DFT results

We ran HSE06 hybrid DFT on YbHCl (P4/nmm) and found that its calculated E_gap is 2.57 eV.